Calculated properties

| Formula | Space group | System | Theory | Result |
|---|---|---|---|---|
| Nb₂BAs | P6₃/mmc | - | r2SCAN+SOC | near-Fermi-level density of states (DOS, window half-width ≈ 0.2 eV) 0.279 states/eV per atom |
| BiAgBa | P6̄m2 | - | DFT-PBEsol | near-Fermi-level density of states (DOS, window half-width ≈ 0.2 eV) 0.186 states/eV per atom; Fermi velocity averaged over the Fermi surface 2.688 10⁵ m/s; G_VRH 22.42 GPa; modulus of elasticity (Hill average) 56.74 GPa; single-crystal elastic constant C11 91.27 GPa; single-crystal elastic constant C12 40.61 GPa |
| NaCl-type ZrS | - | - | rev-vdW-DF2 | near-Fermi-level density of states (DOS, window half-width ≈ 0.2 eV) 0.686 states/eV per atom; Fermi velocity averaged over the Fermi surface 8.001 10⁵ m/s |
| Ga₃AgCa | I4̄m2 | - | DFT-PBEsol | near-Fermi-level density of states (DOS, window half-width ≈ 0.2 eV) 0.344 states/eV per atom; G_VRH 27.51 GPa; modulus of elasticity (Hill average) 72.53 GPa; single-crystal elastic constant C11 99.05 GPa; single-crystal elastic constant C12 32.42 GPa; single-crystal elastic constant C13 58.36 GPa |
| B19 PtTi | Pmma | - | DFT-PBEsol | near-Fermi-level density of states (DOS, window half-width ≈ 0.2 eV) 0.983 states/eV per atom; Fermi velocity averaged over the Fermi surface 3.428 10⁵ m/s |
| Sc4S3 | R-3m | - | DFT-HSE06 | near-Fermi-level density of states (DOS, window half-width ≈ 0.2 eV) 0.423 states/eV per atom |
| Y₃As₂Bi | P3̄m1 | - | DFT (LDA) | near-Fermi-level density of states (DOS, window half-width ≈ 0.2 eV) 0.206 states/eV per atom |
| Zr2TiSb | P4/mmm | - | DFT-HSE06 | near-Fermi-level density of states (DOS, window half-width ≈ 0.2 eV) 0.811 states/eV per atom; Fermi velocity averaged over the Fermi surface 3.787 10⁵ m/s |
| Ga₃InNAs₃ | Pm | ε_biax = +1% in the (010) plane | DFT (LDA) | near-Fermi-level density of states (DOS, window half-width ≈ 0.2 eV) 0.071 states/eV per atom; E_strain 2.245 meV per atom; average in-plane normal stress (+ tensile, − compressive) 1.704 GPa |
| TaMoSe2Te2 | P3m1 | -1.6% biaxial strain in the (0001) plane | DFT (LDA) | near-Fermi-level density of states (DOS, window half-width ≈ 0.2 eV) 0.530 states/eV per atom |
| hexagonal VSi₂ | - | - | DFT (LDA) | near-Fermi-level density of states (DOS, window half-width ≈ 0.2 eV) 0.583 states/eV per atom |
| Cu₂Ni₃Y | P6/mmm | - | PBEsol+SOC | near-Fermi-level density of states (DOS, window half-width ≈ 0.2 eV) 0.686 states/eV per atom |